Crystal  System  Theory  Remark  Segregation energy from the eighth atomic layer to the top atomic layer (negative if favourable) [eV]  Segregation energy from the eighth atomic layer to the second atomic layer (negative if favourable) [eV]  Segregation energy from the eighth atomic layer to the third atomic layer (negative if favourable) [eV]  Segregation energy from the eighth atomic layer to the fourth atomic layer (negative if favourable) [eV]  Segregation energy from the eighth atomic layer to the top atomic layer, with that site's H gone to the gas as ½ H2 (negative if favourable) [eV]
H-covered Si(111)  neutral Ga atom on Si's site, 1.15 nm² cell  rev-vdW-DF2//r2SCAN+rVV10  r2SCAN+rVV10 missed its lab check  0.22  0.10  -0.01  0.01  0.07